PET-OMAD-S (machine-learned potential) run on ordered Ga0.2Al0.8P0.8Sb0.2 [R3m, no. 160] finished: energy of formation = -0.40 eV per atom
HSE run on RuIr5Ta2C4 [I4/mmm, no. 139] finished: energy of formation = 0.76 eV per atom
HSE run on Ag3POS3 [Cm, no. 8] finished: energy of formation = -0.51 eV per atom
DFT-LDA run on ordered In0.5Ga0.375Al0.125Sb [P-4m2, no. 115] (remark: doubtful: it includes the strain energy of another functional's geometry) finished: energy of formation = -0.09 eV per atom